We ran WC on PbGe(1 1 0) surface (space group F-43m) (9.1 Å slab) (remark: doubtful: it includes the strain energy of another functional's geometry) and found that its γ_surf is 0.58 J/m^2.
We ran PET-MAD-S 1.6 (machine-learned potential) on C40 NbSi2(0001) surface (space group P6_222) (10.9 Å slab) and found that its γ_surf is 2.25 J/m^2.
When AlSb(1 1 0) surface (space group F-43m) (11.0 Å slab) is calculated with DFT-PBE, the γ_surf is 0.55 J/m^2.
When Sr2MgB2O6(1 0 0) surface (space group C2/m) (11.8 Å slab) is calculated with RPBE (remark: doubtful: it includes the strain energy of another functional's geometry), the γ_surf is 0.87 J/m^2.
We ran DFT-PBEsol on Cd2MnS3(0 1 0) surface (space group Imm2) (6.0 Å slab) and found that its γ_surf is 0.47 J/m^2.
When the (010) surface of GaAlNP (space group Cm) (5.2 Å film) is calculated with PBE+D3 (remark: doubtful: it includes the strain energy of another functional's geometry), the γ_surf is 1.12 J/m^2.
When Mg3P2(1 1 1) surface (space group Pn-3m) (10.4 Å slab) is calculated with DFT-PBE, the γ_surf is 0.39 J/m^2.
We ran DFT-PBE on the (100) surface of TaWSi4 (space group C2/m) (4.0 Å film) and found that its γ_surf is 2.12 J/m^2.